DFT results

## AgBSe2 in I-42d, Co on B's site
the study of a defect (r²SCAN, against HSE06's band edges) results
ΔHf of the defect at EF = E_VBM + Eg/2 in its most favorable growth limit: -0.39 eV

## 4H-SiC, substitutional Cu impurity at the Si site
the study of a defect (r²SCAN, against HSE06's band edges) results
ΔHf of the defect at EF = E_VBM + Eg/2 in its most favorable growth limit: 4.63 eV
defect formation energy at mid-gap on the lowest-energy site under the most favorable growth conditions: 4.63 eV

## PdSe in P42/mbc, interstitial Au
the study of a defect (r²SCAN, against HSE06's band edges) results
ΔHf of the defect at EF = E_VBM + Eg/2 in its most favorable growth limit: 0.94 eV
midgap interstitial formation energy E_form relative to the elemental phase: 0.94 eV

## orthorhombic Ru2Si3, H interstitial
the study of a defect (r²SCAN, against HSE06's band edges) results
ΔHf of the defect at EF = E_VBM + Eg/2 in its most favorable growth limit: 1.18 eV

## Bi2ZrO5 in Pnma, interstitial O
the study of a defect (r²SCAN, against HSE06's band edges) results
ΔHf of the defect at EF = E_VBM + Eg/2 in its most favorable growth limit: 1.69 eV
midgap interstitial formation energy E_form relative to the elemental phase: 0.59 eV

## Ga7AlP8 in F-43m, Be on Ga's site
the study of a defect (r²SCAN, against HSE06's band edges) results
ΔHf of the defect at EF = E_VBM + Eg/2 in its most favorable growth limit: -0.10 eV
defect formation energy at mid-gap on the lowest-energy site under the most favorable growth conditions: -0.10 eV

## alpha-Ge3N4, substitutional Pd impurity at the Ge site
the study of a defect (r²SCAN, against HSE06's band edges) results
ΔHf of the defect at EF = E_VBM + Eg/2 in its most favorable growth limit: 6.38 eV

## tetragonal PtS in No. 84, P interstitial
the study of a defect (r²SCAN, against HSE06's band edges) results
ΔHf of the defect at EF = E_VBM + Eg/2 in its most favorable growth limit: 2.52 eV
midgap interstitial formation energy E_form relative to the elemental phase: 1.64 eV

## alpha-As2Te3, Ga interstitial
the study of a defect (r²SCAN+rVV10, against HSE06's band edges) results
ΔHf of the defect at EF = E_VBM + Eg/2 in its most favorable growth limit: 1.66 eV
midgap interstitial formation energy E_form relative to the elemental phase: 0.68 eV

## tetragonal CuZn2AlTe4 in No. 121, substitutional Mn impurity at the Al site
the study of a defect (r²SCAN, against HSE06's band edges) results
ΔHf of the defect at EF = E_VBM + Eg/2 in its most favorable growth limit: -0.29 eV

## orthorhombic Mg2SnS4 in No. 62, S vacancy defect
the study of a defect (r²SCAN, against HSE06's band edges) results
ΔHf of the defect at EF = E_VBM + Eg/2 in its most favorable growth limit: 1.07 eV

## moganite (SiO2) in C2/c, interstitial S
the study of a defect (r²SCAN, against HSE06's band edges) results
ΔHf of the defect at EF = E_VBM + Eg/2 in its most favorable growth limit: 3.83 eV
midgap interstitial formation energy E_form relative to the elemental phase: 3.83 eV

## X2-Sc2SiO5 in No. 15, S interstitial
the study of a defect (r²SCAN, against HSE06's band edges) results
ΔHf of the defect at EF = E_VBM + Eg/2 in its most favorable growth limit: 2.53 eV
midgap interstitial formation energy E_form relative to the elemental phase: 2.53 eV

## ilmenite-type ZnGeO3 in R-3, interstitial F
the study of a defect (r²SCAN, against HSE06's band edges) results
ΔHf of the defect at EF = E_VBM + Eg/2 in its most favorable growth limit: 3.89 eV
midgap interstitial formation energy E_form relative to the elemental phase: 1.16 eV

## beta-Si3N4 in No. 176, Ag interstitial
the study of a defect (r²SCAN, against HSE06's band edges) results
ΔHf of the defect at EF = E_VBM + Eg/2 in its most favorable growth limit: 3.15 eV
midgap interstitial formation energy E_form relative to the elemental phase: 3.15 eV

## rhombohedral MgIn2N2 in No. 166, Cl interstitial
the study of a defect (r²SCAN, against HSE06's band edges) results
ΔHf of the defect at EF = E_VBM + Eg/2 in its most favorable growth limit: 2.94 eV
midgap interstitial formation energy E_form relative to the elemental phase: 0.39 eV